First-principles data

TbCrC2 (space group Pnma) / r²SCAN / transport spin polarization (negative if minority spins dominate): 0.0 % / smallest unscreened plasma frequency for any polarisation direction: 2.33 eV / highest Drude plasma frequency along any direction: 2.55 eV / product of bulk resistivity and electron mean free path: 26.7 10⁻¹⁶ Ω m² / minimum ρλ over the transport axes: 23.6 10⁻¹⁶ Ω m² / product of bulk resistivity and mean free path along the least favourable axis: 32.1 10⁻¹⁶ Ω m²
Y₂ReRu₃ (space group P6₃/mmc) / PBEsol with the coupling to phonons / linear specific heat coefficient: 23.70 mJ/(mol K²)